Calculations on Ta8Hg2Zn2C7 [P-3m1] with r²SCAN yield an enthalpy of formation of -0.52 eV atom⁻¹.
With r²SCAN, we obtain for GdGa18B5N24 [P1, #1] an enthalpy of formation of -0.63 eV atom⁻¹.
Calculations on CsTi24Ta6Ga9C18O6 [P-62m] with r²SCAN yield an enthalpy of formation of -1.20 eV atom⁻¹.
With r²SCAN+rVV10, we obtain for W3Mo2O15 [P2_1/m, #11] an enthalpy of formation of -2.18 eV atom⁻¹.